Calculated properties

compound, system, theory, ⟨r(Ti–OOH)⟩ [Å], mean bond length ⟨Ti–Ow⟩ [Å], ⟨nHB⟩ donated to outer-shell waters, mean count of accepted hydrogen bonds from outer-sphere water
aqueous [Ti(OH)4(H2O)2]⁻, "octahedral, doublet", B3LYP-D4/C-PCM with 12 explicit outer waters, 1.994, 2.385, 5.5, 8